Simulation summary

| Formula | Symmetry | Theory | Resistivity–mean free path product in the basal plane [10⁻¹⁶ Ω m²] | c-axis resistivity–mean free path product [10⁻¹⁶ Ω m²] |
|---|---|---|---|---|
| rhombohedral NiZn2Ba | #160 | DFT-r2SCAN | 11.30 | 22.52 |